Simulation summary

Crystal  Case  Method  Remark  Core-level I 3d5/2 binding-energy shift (relative to I bonded to Si in gaseous SiH2I2) [eV]
hydroxylated monoclinic ZrO2(-111), with 4.5 bridging OH per nm²  I atom (bonded to Si) of intact adsorbed SiH2I2, coverage 0.75 per nm²  HSE06 ΔSCF on r²SCAN+rVV10 geometries  not checked against measurements; at best metastable, as a reacted form is lower; a bond of the surface opens  -3.36